DFT results

compound, symmetry, case, method, remark, result
intermetallic MgSc2Pd3, P4/mmm, "neutral missing palladium atom (next to 6 Pd and 8 Sc), periodic cell with 24 atoms", OFR2, -, mean density of states in a window of roughly ±0.4 eV centred on E_F 0.573 states/eV per atom
Zr2Rh2SbAs, P-4m2, -, GAM, -, G_Hill 57.57 GPa; E_VRH 149.9 GPa; mixing enthalpy with respect to F-43m ZrRhSb and F-43m ZrRhAs 18.42 meV atom⁻¹; isotropic Poisson ratio (VRH) 0.301; isotropic aggregate V_P 5.017 km s⁻¹; v_t (polycrystal) 2.675 km s⁻¹
Y3PSe2, P-3m1, -, hybrid DFT (HSE06), doubtful: it includes the strain energy of another functional's geometry, ΔE_f -2.01 eV/atom
Y3Au2Ge4 (yttrium gold germanide), C2/m, "(110)-oriented surface, film 8.0 angstroms in thickness", hybrid DFT (HSE06), -, work function Φ 3.56 eV
Ti2NbSi6 (titanium niobium silicide), C222, "(001)-oriented surface, film 6.6 angstroms in thickness", rev-vdW-DF2, -, mean density of states in a window of roughly ±0.2 eV centred on E_F 0.982 states/eV per atom
H2CoO2, P-3m1, "2D sheet, 1 layer thick", r2SCAN+rVV10, -, work function Φ 1.81 eV
intermetallic WAg, Cmme, -, DFT (PBEsol), -, ΔE_f 0.32 eV/atom
intermetallic AuCu, Pmma, -, DFT (PBEsol), -, mean density of states in a window of roughly ±0.4 eV centred on E_F 0.284 states/eV per atom
Ca3Mg4La, P4/mmm, -, OFR2, -, mean density of states in a window of roughly ±0.2 eV centred on E_F 1.020 states/eV per atom
CsRhSe2 (cesium rhodium selenide), R3m, "(11-20)-oriented surface, film 7.8 angstroms in thickness", DFT (LDA), -, calculated bandgap energy 0.39 eV
Mg14AgIn, P4/mmm, -, DFT (r2SCAN), -, unit-cell edge length a 6.261 angstrom; c-axis length 8.958 angstrom
NbSeI, F-43m, "(001)-oriented surface, film 10.7 angstroms in thickness", hybrid DFT (HSE06), -, conduction band minimum below the vacuum level 4.21 eV
Hf2Pt2InSb (hafnium platinum indium antimonide), I-42d, -, DFT (PBEsol), doubtful, electron effective mass 0.73 mₑ
Mg2CdHgTe4, P3m1, -, DFT (PBEsol), -, volume 33.9 Å^3/atom
FeCo3Ni12, Amm2, -, DFT (r2SCAN), -, calculated density 9.127 g cm⁻³; mean nearest-neighbour (NN) spacing 2.449 angstrom; unit-cell edge length a 4.922 angstrom; length of lattice vector b 4.923 angstrom; c-axis length 14.07 angstrom; average bond length from Co to its 12 closest atoms 2.468 angstrom
Cs2PbCd2Se4 (cesium lead cadmium selenide), C2/m, -, TASK, -, calculated bandgap energy 2.69 eV